First-principles data

| Compound | Case | Theory | Remark | Result |
|---|---|---|---|---|
| Σ5 (310)[001] symmetric tilt coincidence-site-lattice boundary in CsCl-type IrAl with Mn occupying the Ir site | segregation site: most open Ir, boundary area per solute atom = 0.85 nm² | r²SCAN | not checked against measurements | E_seg relative to a substitutional site in bulk IrAl (negative if bound) -0.11 eV |
| Si substituting for Al at the metastable form of the coincidence interface of IrAl(110) with O-terminated α-quartz SiO2(0001) | one solute atom per 1.27 nm², matched at 10:6 surface cells, rotated by 0°, SiO2 strained by 1.4% and -0.6% | GGA-PBEsol | not checked against measurements; an idealized interface, with no sites tried inside the SiO2; the partner has distorted; the clean interface may be only metastable | ΔE_seg for the lowest-energy segregation site, bulk IrAl substitutional reference (negative = attractive) -1.24 eV |